DFT results

C2H6BF4N5 in P-1, #2; r2SCAN+rVV10; electron density of states mass 7.1 m_e; effective density of conduction states at 300 K 4.7e+20 per cm³; distance to the next conduction band 0.01 eV; hole mass 21 m_e; hole density of states mass 16 m_e; effective density of valence states at 300 K 1.7e+21 per cm³
CuCrZrS4 in P2/m; r²SCAN; electron density of states mass 1.3 m_e; effective density of conduction states at 300 K 3.6e+19 per cm³; distance to the next conduction band of its spin 0.07 eV; hole mass 0.56 m_e; hole density of states mass 0.79 m_e; effective density of valence states at 300 K 1.8e+19 per cm³
Cu2Co3Mn3O16 in Cm; r2SCAN+U; electron density of states mass 8.5 m_e; effective density of conduction states at 300 K 6.2e+20 per cm³; distance to the next conduction band of its spin 0.01 eV; distance to the conduction bottom of the other spin 0.17 eV; hole mass 9.6 m_e; hole density of states mass 6.4 m_e
Pb2Bi2O7 in Cm, #8; r²SCAN; electron density of states mass 0.53 m_e; effective density of conduction states at 300 K 9.6e+18 per cm³; distance to the next conduction band 1.73 eV; hole mass 2.5 m_e; hole density of states mass 2.4 m_e; effective density of valence states at 300 K 9.5e+19 per cm³
TlInThCl6 in P-31c, #163; r2SCAN+rVV10; electron density of states mass 7.6 m_e; effective density of conduction states at 300 K 5.2e+20 per cm³; distance to the next conduction band 0.00 eV; hole mass 8.1 m_e; hole density of states mass 5.1 m_e; effective density of valence states at 300 K 2.9e+20 per cm³
C18H16Cl2N4O2S2 in P-1, #2; r2SCAN+rVV10; electron density of states mass 4.4 m_e; effective density of conduction states at 300 K 2.3e+20 per cm³; distance to the next conduction band 0.30 eV; hole mass 7.5 m_e; hole density of states mass 8.4 m_e; effective density of valence states at 300 K 6.1e+20 per cm³
amidopyrine in Cc, #9; r2SCAN+rVV10; electron density of states mass 3.6 m_e; effective density of conduction states at 300 K 1.7e+20 per cm³; distance to the next conduction band 0.08 eV; hole mass 16 m_e; hole density of states mass 12 m_e; effective density of valence states at 300 K 1e+21 per cm³
Na3LiCrSbO6 in C2, #5; r2SCAN+U; electron density of states mass 0.54 m_e; effective density of conduction states at 300 K 9.9e+18 per cm³; distance to the next conduction band of its spin 0.59 eV; hole mass 9.2 m_e; hole density of states mass 12 m_e; effective density of valence states at 300 K 1e+21 per cm³
Ga3BN4 in Cm, #8; r²SCAN; electron density of states mass 0.28 m_e; effective density of conduction states at 300 K 3.6e+18 per cm³; distance to the next conduction band 1.43 eV; hole mass 0.79 m_e; hole density of states mass 1.1 m_e; effective density of valence states at 300 K 3e+19 per cm³
ZnNiF4 in Cmmm, #65; r2SCAN+U; electron density of states mass 0.48 m_e; effective density of conduction states at 300 K 8.3e+18 per cm³; distance to the next conduction band of its spin 0.50 eV; hole mass 2.1 m_e; hole density of states mass 2.1 m_e; effective density of valence states at 300 K 7.4e+19 per cm³
IrCuCdH6 in C2, #5; r²SCAN; electron density of states mass 1.3 m_e; effective density of conduction states at 300 K 3.5e+19 per cm³; distance to the next conduction band 0.90 eV; hole mass 0.57 m_e; hole density of states mass 1.7 m_e; effective density of valence states at 300 K 5.7e+19 per cm³
NaLa2USe6 in R3, #146; r2SCAN+rVV10; electron density of states mass 12 m_e; effective density of conduction states at 300 K 1e+21 per cm³; distance to the next conduction band of its spin 0.01 eV; hole density of states mass 24 m_e; effective density of valence states at 300 K 3e+21 per cm³; distance to the next valence band of its spin 0.28 eV
C4H10K2O12P4Zn2 in P-1; r2SCAN+rVV10; electron density of states mass 0.72 m_e; effective density of conduction states at 300 K 1.5e+19 per cm³; distance to the next conduction band 0.80 eV; hole mass 11 m_e; hole density of states mass 7.2 m_e; effective density of valence states at 300 K 4.9e+20 per cm³
MgMnInCl5 in C2/c, #15; r2SCAN+U+rVV10; electron density of states mass 3.9 m_e; effective density of conduction states at 300 K 1.9e+20 per cm³; distance to the next conduction band of its spin 0.00 eV; hole mass 1.5 m_e; hole density of states mass 1.8 m_e; effective density of valence states at 300 K 6.3e+19 per cm³
Cs6Po2O in P-3m1, #164; r2SCAN+rVV10; electron density of states mass 0.32 m_e; effective density of conduction states at 300 K 4.5e+18 per cm³; distance to the next conduction band 1.00 eV; hole mass 7.4 m_e; hole density of states mass 9.4 m_e; effective density of valence states at 300 K 7.2e+20 per cm³
C10H14N2O2S in P-1, #2; r2SCAN+rVV10; electron density of states mass 3.5 m_e; effective density of conduction states at 300 K 1.6e+20 per cm³; distance to the next conduction band 0.15 eV; hole mass 10 m_e; hole density of states mass 12 m_e; effective density of valence states at 300 K 1.1e+21 per cm³